First-principles data

r2SCAN gives ordered IrBr0.5Cl2.5 (Cm) a reflectance at 58.4 nm by TDDFT of 12.3 %, a reflectance at 30.4 nm by TDDFT of 0.52 %, a depth of absorption at 58.4 nm by TDDFT of 9.0 nm and a depth of absorption at 30.4 nm by TDDFT of 54.2 nm.
r2SCAN gives LiCuAl2S4 (I-4) a reflectance at 58.4 nm by TDDFT of 8.3 %, a reflectance at 30.4 nm by TDDFT of 0.19 %, a depth of absorption at 58.4 nm by TDDFT of 20.7 nm and a depth of absorption at 30.4 nm by TDDFT of 138.0 nm.
LDA predicts that LiBC4N4 (P-43m) has a reflectance at 58.4 nm by TDDFT of 1.3 %, a reflectance at 30.4 nm by TDDFT of 0.30 %, a depth of absorption at 58.4 nm by TDDFT of 26.2 nm and a depth of absorption at 30.4 nm by TDDFT of 33.1 nm.
LDA predicts that V6AlSn (Pm-3) has a reflectance at 58.4 nm by TDDFT of 7.1 %, a reflectance at 30.4 nm by TDDFT of 0.69 %, a depth of absorption at 58.4 nm by TDDFT of 24.5 nm and a depth of absorption at 30.4 nm by TDDFT of 18.3 nm.
LDA gives half-Heusler LiAlSi a reflectance at 58.4 nm by TDDFT of 2.4 %, a reflectance at 30.4 nm by TDDFT of 0.08 %, a depth of absorption at 58.4 nm by TDDFT of 139.2 nm and a depth of absorption at 30.4 nm by TDDFT of 396.3 nm.
LDA gives Sr3RuO6 (P21/c) a reflectance at 58.4 nm by TDDFT of 6.1 %, a reflectance at 30.4 nm by TDDFT of 1.69 %, a depth of absorption at 58.4 nm by TDDFT of 8.9 nm and a depth of absorption at 30.4 nm by TDDFT of 17.7 nm.
r2SCAN predicts that Al2Ir2O7 (I-4m2) has a reflectance at 58.4 nm by TDDFT of 10.0 %, a reflectance at 30.4 nm by TDDFT of 2 %, a depth of absorption at 58.4 nm by TDDFT of 7.1 nm and a depth of absorption at 30.4 nm by TDDFT of 13.4 nm.
LDA predicts that perovskite CaRuO3 has a reflectance at 58.4 nm by TDDFT of 7.2 %, a reflectance at 30.4 nm by TDDFT of 3.21 %, a depth of absorption at 58.4 nm by TDDFT of 8.3 nm and a depth of absorption at 30.4 nm by TDDFT of 11.9 nm.
r2SCAN gives Lu3Ir7B2 (R-3m) a reflectance at 58.4 nm by TDDFT of 18.2 %, a reflectance at 30.4 nm by TDDFT of 3.1 %, a depth of absorption at 58.4 nm by TDDFT of 6.2 nm and a depth of absorption at 30.4 nm by TDDFT of 10.6 nm.
LDA gives Hf4CN3 (R-3m) a reflectance at 58.4 nm by TDDFT of 22.1 %, a reflectance at 30.4 nm by TDDFT of 3.5 %, a depth of absorption at 58.4 nm by TDDFT of 7.4 nm and a depth of absorption at 30.4 nm by TDDFT of 6.4 nm.
r2SCAN predicts that Sc5Ge3 (P6_3/mcm) has a reflectance at 58.4 nm by TDDFT of 1.5 %, a reflectance at 30.4 nm by TDDFT of 2.67 %, a depth of absorption at 58.4 nm by TDDFT of 101.4 nm and a depth of absorption at 30.4 nm by TDDFT of 8.1 nm.
r2SCAN gives MnTiSe4 (P-3m1) a reflectance at 58.4 nm by TDDFT of 10.6 %, a reflectance at 30.4 nm by TDDFT of 0.07 %, a depth of absorption at 58.4 nm by TDDFT of 18.3 nm and a depth of absorption at 30.4 nm by TDDFT of 56.2 nm.
r2SCAN gives LiFeSiO4 (Pna21) a reflectance at 58.4 nm by TDDFT of 3.65 %, a reflectance at 30.4 nm by TDDFT of 0.32 %, a depth of absorption at 58.4 nm by TDDFT of 13.5 nm and a depth of absorption at 30.4 nm by TDDFT of 28.8 nm.
r2SCAN gives Y2FeC2 (Pnma) a reflectance at 58.4 nm by TDDFT of 1.92 %, a reflectance at 30.4 nm by TDDFT of 3.11 %, a depth of absorption at 58.4 nm by TDDFT of 20.6 nm and a depth of absorption at 30.4 nm by TDDFT of 15.3 nm.
r2SCAN predicts that Mn2Fe5Al (P4/mmm) has a reflectance at 58.4 nm by TDDFT of 9.2 %, a reflectance at 30.4 nm by TDDFT of 0.44 %, a depth of absorption at 58.4 nm by TDDFT of 10.0 nm and a depth of absorption at 30.4 nm by TDDFT of 27.0 nm.
LDA gives TiMoN2 (Pmmn) a reflectance at 58.4 nm by TDDFT of 26.9 %, a reflectance at 30.4 nm by TDDFT of 3.63 %, a depth of absorption at 58.4 nm by TDDFT of 4.7 nm and a depth of absorption at 30.4 nm by TDDFT of 6.4 nm.
r2SCAN gives Ru2MnAl (Fm-3m) a reflectance at 58.4 nm by TDDFT of 15.1 %, a reflectance at 30.4 nm by TDDFT of 0.73 %, a depth of absorption at 58.4 nm by TDDFT of 7.5 nm and a depth of absorption at 30.4 nm by TDDFT of 24.3 nm.
LDA predicts that rock-salt BaS (Fm-3m) has a reflectance at 58.4 nm by TDDFT of 11.6 %, a reflectance at 30.4 nm by TDDFT of 0.42 %, a depth of absorption at 58.4 nm by TDDFT of 7.3 nm and a depth of absorption at 30.4 nm by TDDFT of 99.1 nm.
r2SCAN predicts that Ca2HoMoO6 (P21/c) has a reflectance at 58.4 nm by TDDFT of 5.1 %, a reflectance at 30.4 nm by TDDFT of 4.11 %, a depth of absorption at 58.4 nm by TDDFT of 10.5 nm and a depth of absorption at 30.4 nm by TDDFT of 9.3 nm.
r2SCAN gives alpha-cristobalite SiO2 a reflectance at 58.4 nm by TDDFT of 7.6 %, a reflectance at 30.4 nm by TDDFT of 0.43 %, a depth of absorption at 58.4 nm by TDDFT of 9.3 nm and a depth of absorption at 30.4 nm by TDDFT of 27.7 nm.
LDA gives double perovskite Ba2MnMoO6 (Fm-3m) a reflectance at 58.4 nm by TDDFT of 20.48 %, a reflectance at 30.4 nm by TDDFT of 1.57 %, a depth of absorption at 58.4 nm by TDDFT of 4.3 nm and a depth of absorption at 30.4 nm by TDDFT of 15.2 nm.
LDA gives BaSr2IrO5 (Immm) a reflectance at 58.4 nm by TDDFT of 9.8 %, a reflectance at 30.4 nm by TDDFT of 1.87 %, a depth of absorption at 58.4 nm by TDDFT of 6.8 nm and a depth of absorption at 30.4 nm by TDDFT of 17.7 nm.
r2SCAN predicts that Mn3Fe3(PO4)4 (P-1) has a reflectance at 58.4 nm by TDDFT of 11.3 %, a reflectance at 30.4 nm by TDDFT of 0.87 %, a depth of absorption at 58.4 nm by TDDFT of 7.1 nm and a depth of absorption at 30.4 nm by TDDFT of 18.9 nm.
r2SCAN gives RuIr2Te6 (C2/m) a reflectance at 58.4 nm by TDDFT of 11.61 %, a reflectance at 30.4 nm by TDDFT of 0.37 %, a depth of absorption at 58.4 nm by TDDFT of 16.7 nm and a depth of absorption at 30.4 nm by TDDFT of 24.7 nm.